Task: estimate the HSE06 on r2SCAN geometries result for an In atom (bonded to 5 O; 3.17 Å from the defect) at interstitial H (charge -1; as H on metal; nearest metals Zn at 1.7 Å, Zn at 1.8 Å, In at 2.2 Å, Zn at 2.5 Å and In at 3.2 Å) in a-InGaZnO4 (remark: such values missed their lab check, which had only other elements; a learned potential made the glass; usually not the lowest form at this charge).
Answer: nuclear quadrupole interaction constant C_Q(¹¹⁵In) -177 MHz